DFT results

hydroxylated α-Al2O3(0001), with 5.1 terminal OH and 5.1 bridging OH per nm², reaction O-H* + WF6 → O-WF5* + HF (first ligand exchange), 1.37 nm² cell by r2SCAN+rVV10 -> H-F distance at the transition state (a bond that the reaction forms) 1.07 Å, W-O distance at the transition state (a bond that the reaction forms) 1.92 Å, O-H distance at the transition state (a bond that the reaction breaks) 1.32 Å, W-F distance at the transition state (a bond that the reaction breaks) 2.18 Å, lower bound on the transition state's imaginary frequency 523 cm-1